First-principles data

Crystal	Space group	Theory	Result
SrIn2N2	P63/mmc	r²SCAN	hole mass (in the ab plane) 2.5 m_e; hole mass (along c) 0.14 m_e
tetragonal Ge3La2Pt4Zr	No. 115	r²SCAN	permittivity at 633 nm (ε1) 3.1; permittivity at 633 nm (ε2) 13
monoclinic ordered Sc3PSe0.5S1.5	No. 12	r²SCAN	mean Bader basin volume (Sc) 10.8 Å³; mean Bader basin volume (P) 26.8 Å³; mean Bader basin volume (Se) 27.8 Å³; mean Bader basin volume (S) 25.5 Å³
hexagonal Ba6Cl2EuF12	No. 174	HSE	calculated least direct gap 3.36 eV